Calculated properties

compound & case & theory & remark & q_Si (IAO, ground state) [e] \\
\hline
SiO2/Si(001) (model 4) & Si atom (bonded to 4 O at 1.60 to 1.63 Å; 7.9 Å into the amorphous SiO2 from the interface) in a stack & HSE06 hybrid DFT & one small model of the interface & 1.84 \\